DFT results

compound	symmetry	theory	mean atomic volume [A^3/atom]
LiBaScSe3	Cmcm	DFT-r2SCAN	24.6